LDA on PBEsol geometries gives randomly placed Ni atoms on Ru sites in ruthenium in P63/mmc, hexagonal (defect-to-lattice-site ratio 12.0:100) a density of states at the Fermi level of 0.89 states/(eV atom).

HSE06 on r2SCAN+rVV10 geometries gives monoclinic (P21/c) ZrO2 with La on 6.25% of the cation sites and Nb on 6.25% of the cation sites (clamped to the polar phase's (001) plane at +2% biaxial strain, in its own lowest orientation, one quasi-random Zr28La2Nb2O64 cell) (remark: not checked against measurements) a highest filled level relative to the polar Pca21 film's (aligned at the anions) of 0.02 eV and a lowest empty level relative to the polar Pca21 film's (aligned at the anions) of -0.10 eV.

r2SCAN+rVV10//rev-vdW-DF2 predicts that the dissociation of adsorbed CHC(O)CO into adsorbed CHC(C)O and O on Ir(100) (remark: the same calculation in rev-vdW-DF2 missed its lab check) has an activation barrier from the adsorbed reactant of 0.90 eV.

HSE06 ΔSCF on r2SCAN geometries predicts that a Be substitutional on Ga neighboring a Ca substitutional on Ga in beta-gallium oxide in C2/m, monoclinic (charge 0, on the Ga site with 4 O at 1.84 to 1.87 Å and the Ga site with 6 O at 1.94 to 2.08 Å, atom: Be with 4 O at 1.57 to 1.72 Å, part of the defect) (remark: such values missed their lab check, which had only other elements) has a core-level Be 1s binding-energy shift (relative to Be on Ga's site at charge -1) of 0.98 eV.